Simulation summary

| compound | space group | system | theory | V/N [A^3/atom] |
|---|---|---|---|---|
| NF₃ | P3̄ | - | r2SCAN+rVV10 | 13.3 |
| Mg₆PdO₈ | Fm3̄m | - | HSE | 10.0 |
| ZrNH | P2₁/m | - | r²SCAN | 12.2 |
| Zn2CrSe3 | Imm2 | - | r²SCAN | 23.3 |
| Mg₃In₂GaAs₃Se₃ | Pmm2 | - | HSE | 26.6 |
| HfTa₂Sb | Cmcm | spin-unpolarized | r²SCAN | 19.9 |
| Na2CuTiO4 | P-1 | - | r2SCAN+U | 10.6 |
| LuTiTaO₆ | Pna2₁ | - | HSE | 11.4 |